{"formula": "CsF4KSn", "sg": "Pnma", "xc": "r2SCAN+rVV10", "volumetric mass density [g/cc]": 4.22, "energy above the convex hull of competing phases [meV atom⁻¹]": 39, "cohesive energy per atom [eV/atom]": 4.03}
{"formula": "AgBr8", "sg": "C2/m", "xc": "r2SCAN, for the best-conducting or the mean polarisation", "ħω_p of the lowest plasmon (most conductive polarisation or polarisation average) [eV]": 1.27}